Calculated properties

Formula; Symmetry; Method; Result
Zn2Ge2P2SbAs; P1, #1; HSE06; average distance from Sb to its 4 nearest neighbors 2.606 Å
In3AlAs2SbP; Cm; HSE06; "average distance from Sb to its 4 nearest neighbors 2.725 Å; average distance from P to its 4 nearest neighbors 2.551 Å"
AlB3Sb4; Cm, #8; r2SCAN; average distance from Sb to its 4 nearest neighbors 2.386 Å
InSb2AlP3As; Amm2, #38; PBEsol; average distance from Sb to its 4 nearest neighbors 2.716 Å